Calculated properties

At the r²SCAN level, Y3Mn2CoSi3 (space group #129) shows a calculated band gap of 0.0 eV.

According to HSE, BiTeBr (bismuth tellurium bromide) (space group #62) has a calculated band gap of 1.8 eV. In experiments on BiTeBr (P3m1), the band gap is 0.47 eV (295 K, indirect, absorption edge).

At the HSE level, InN (space group F-43m) shows a calculated band gap of 0.5 eV. Experiment gives it a band gap of 0.61 eV (zincblende, direct).

According to r²SCAN, Cs2Os2O9 (space group #1) (non-spin-polarized) has a calculated band gap of 1.9 eV.

At the r²SCAN level, Sc2TcPt (space group #225) shows a calculated band gap of 0.0 eV.

According to r²SCAN, SrZn2 (space group #141) has a calculated band gap of 0.0 eV.

At the HSE level, Pb2Bi2O4Te (space group #12) shows a calculated band gap of 1.4 eV.

According to r²SCAN+U+rVV10, CrVI2Cl2 (space group #15) has a calculated band gap of 1.2 eV.

At the HSE level, BaAgP (space group #194) shows a calculated band gap of 0.7 eV.

According to r²SCAN, LiAuCl2 (space group #132) has a calculated band gap of 2.6 eV.

At the HSE level, AgSnSbTe3 (space group #44) shows a calculated band gap of 0.0 eV.

According to HSE, AgErSe2 (space group #166) (remark: 4f levels left out) has a calculated band gap of 2.5 eV.

According to HSE, Gd2CF2 (space group #164) has a calculated band gap of 1.9 eV.

According to r²SCAN, Mn2Fe2AlB4 (space group #71) has a calculated band gap of 0.0 eV.

According to r²SCAN, Li3ZnScS4 (space group Pm) has a calculated band gap of 1.9 eV.

According to r²SCAN+D3, MgVO2(OH)2 (space group #18) has a calculated band gap of 0.3 eV.

At the HSE level, RbVCl3 (space group #194) shows a calculated band gap of 4.4 eV.

At the HSE level, AlBO3 (aluminium orthoborate) (space group #14) shows a calculated band gap of 8.4 eV.

At the HSE level, NaLuTe2 (space group R-3m) shows a calculated band gap of 1.9 eV.

At the PBE0 level, PbLuAgF6 (space group #44) shows a calculated band gap of 5.9 eV.

According to r²SCAN, NiRh2Sn2 (space group #187) has a calculated band gap of 0.0 eV.

According to r²SCAN, Cs4CaCr3Cl12 (space group Im-3) has a calculated band gap of 0.9 eV.

According to r²SCAN+U, AlMoO4 (space group #12) has a calculated band gap of 1.7 eV.

At the DD-r²SCANH with spin-orbit coupling level, Cu2MoSe4 (space group #112) shows a calculated band gap of 1.4 eV.